Computed values

vdW-DF3-opt2 gives Sr2Ca2Ru4Si3Ge (I4mm) an average volume per atom of 21.1 Å³ per atom.